Computed values

compound; symmetry; case; method; remark; result
substitutional Mn on the Mo site with an adjacent H adatom in freestanding single-layer 2H-MoTe₂; -; -; dielectric-dependent range-separated hybrid r2SCAN; -; "most stable charge with Fermi level in mid gap 0.00 e; highest stable charge 1 e; lowest stable charge -1 e"
ordered GeSe₀.₇₅S₀.₂₅; P1̄, no. 2; Al on the Ge site, ordered alloy, 2i site coordinated by 1 S and 2 Se, average bond length 2.53 Å, elemental reservoirs; hybrid DFT (HSE06); not checked against measurements; most stable charge with Fermi level in mid gap 0.00 e
an adatom of Cr on free-standing monolayer InSe; -; -; rev-vdW-DF2; -; most stable charge with Fermi level in mid gap 1 e
OH on Se's site in free-standing monolayer WSe2 (2H) under 2% biaxial compression; -; -; dielectric-dependent range-separated hybrid r2SCAN; -; "most stable charge with Fermi level in mid gap 1 e; highest stable charge 1 e; lowest stable charge -1 e"
As-for-Se substitution in suspended single-layer penta-PdSe₂; -; -; r2SCAN+rVV10; -; most stable charge with Fermi level in mid gap 0.00 e
Sc on Hf's site in free-standing monolayer 1T-HfS2; -; -; hybrid DFT (HSE06); -; "most stable charge with Fermi level in mid gap -1 e; highest stable charge 1 e; lowest stable charge -1 e"
double O substitution at adjacent upper and lower Se sites of an isolated 2H-MoSe₂ monolayer; -; -; hybrid DFT (HSE06); -; "most stable charge with Fermi level in mid gap 0.00 e; only stable charge 0.00 e"
S site substituted by CH in free-standing 2D 1T-PtS₂; -; -; r2SCAN+rVV10; -; most stable charge with Fermi level in mid gap -1 e
F on S's site in free-standing monolayer PdS2 (pentagonal); -; -; hybrid DFT (HSE06); -; "most stable charge with Fermi level in mid gap 0.00 e; highest stable charge 0.00 e; lowest stable charge -1 e"
Cl_ad on the S-terminated surface of free-standing monolayer WSSe (Janus 2H); -; -; dielectric-dependent range-separated hybrid r2SCAN; -; "most stable charge with Fermi level in mid gap 0.00 e; highest stable charge 1 e; lowest stable charge -1 e"
substitutional point defect Fe_N in an unsupported h-BN monolayer; -; -; hybrid DFT (HSE06); -; "most stable charge with Fermi level in mid gap 0.00 e; highest stable charge 1 e; lowest stable charge -1 e"
S-site Pt in free-standing 1T-SnS₂ single layer; -; -; rev-vdW-DF2; a further charge may be stable; most stable charge with Fermi level in mid gap 0.00 e
monoclinic zirconium(IV) oxide; -; Mo on the Zr site, atoms exchanged with reservoirs of the pure elements; hybrid DFT (HSE06); "a hybrid suits this metal reservoir poorly; not checked against measurements"; "most stable charge with Fermi level in mid gap 1 e; formation energy with Fermi level at valence band top (charge +2) 0.84 eV; formation energy with Fermi level at valence band top (charge +1) 2.96 eV; formation energy with Fermi level at valence band top (charge 0) 5.64 eV"
Pt at the P site of monolayer black phosphorus (free-standing); -; -; r2SCAN+rVV10; -; most stable charge with Fermi level in mid gap 0.00 e